First-principles data

Formula, Case, Functional, Remark, Result
CH3O on O/Rh(111) at an O precoverage of 11.9 atoms/nm², in-plane cell area 1.01 nm², rev-vdW-DF2, -, "net charge of the adsorbed species by Bader analysis -0.27 e; work function change upon adsorption, ΔΦ -0.71 eV; wavenumber of the stiffest harmonic adsorbate mode 3021 cm^-1"
Cu(111) (clean surface), "surface Cu atom (bonded to 9 Cu, and to C of the adsorbate; 0.1 Å above the adsorbate-free surface's top heavy atom; one of 3 alike) beside the adsorbed product of the step AlMe3 → AlMe2* + Me*, 1.14 nm⁻² coverage", r2SCAN on r2SCAN+rVV10 geometries, the product may have lower forms, "ground-state QTAIM charge of Cu 0.12 e; net Bader charge of the core-ionized copper atom, core-hole charge included 0.62 e; full span of initial-state Cu 2p3/2 XPS shifts within the set of like atoms (highest − lowest) 0.06 eV"
the aqueous half-reaction [TiCl(OH)4]⁻ + H2O + H⁺ + e⁻ ⇌ [TiCl(OH)3(H2O)2]⁻, -, LC-ωPBE-D3(BJ)/SMD//B3LYP-D4 with no outer waters, the same calculation in ωB97M-V/SMD missed its lab check; the method's mean absolute error on like measurements is 0.44 V, standard potential E° vs. SHE -0.52 V
one adsorbed silver atom on the (110) surface of Ag, -, transition-state theory on r2SCAN+rVV10, this method missed its lab check on barriers, adatom hop rate per path along the easy diffusion direction at 25 °C 1.8e+07 s⁻¹; adatom hop rate per path along the easy diffusion direction at 100 °C 1.8e+08 s⁻¹; adatom hop rate per path along the easy diffusion direction at 250 °C 2.5e+09 s⁻¹; adatom hop rate per path along the easy diffusion direction at 400 °C 1.1e+10 s⁻¹
Si on N's site with added H near the interface of Si3N4 on the polar faces of GaN, "distance from interface 1 3.9 Å, within GaN, (0001) Ga-face in contact with Si3N4", r²SCAN, one site in one model; its depth differs with its charge; this method missed its lab check, "N–H separation at charge state +2 1.020 angstrom; harmonic wavenumber of the N-H stretching vibration for charge state +2 3351 cm^-1; anharmonic ν(N-H), q = +2 3157 cm^-1; harmonic N–D stretching frequency, charge state +2 2448 cm^-1; N-D stretch frequency including anharmonicity, defect charge +2 2345 cm^-1"
polar o-HfO2 co-doped on the cation sublattice with Mg (6.25%) and Mo (6.25%), "zero stress, single Hf28Mg2Mo2O64 SQS, single domain, axis 1 ∥ long axis, axis 3 ∥ P (fluorite reference)", r²SCAN, not checked against measurements, stiffness tensor element c44 87 GPa; stiffness tensor element c55 76 GPa; stiffness tensor element c66 116 GPa
A-type La2O3, "nickel dopant on a lanthanum site, charge 0, spin 3/2, about C3v symmetry, nucleus: Ni with 4 O at 1.86 to 1.94 Å, part of the defect and with the most spin", DD-PBE0 on HSE06 geometries, not checked against measurements, NQCC of ⁶¹Ni -38.9 MHz
Ti-substituted 3C-SiC (F-43m) at a doping level of 1.5×10²¹ atoms/cm³ (3.12% of C lattice positions), "neutral dopants in a periodic supercell, lattice constants fixed at the undoped r2SCAN values, 3m site symmetry, without SOC", LAK on r2SCAN geometries, not checked against measurements, "calculated mean energy of the second-lowest impurity band in the gap above the valence band edge 2.02 eV; calculated bottom of the second-lowest impurity band in the gap above the valence band edge 1.64 eV; calculated E_top(second-lowest impurity band, in gap) − E_VBM 2.15 eV; electron occupancy of the next-to-lowest impurity band in the gap 100 %; on-site Ti contribution to the second-lowest impurity band in the forbidden gap 43 %; Ti-neighbor weight of the next-to-lowest impurity band in the gap 23 %"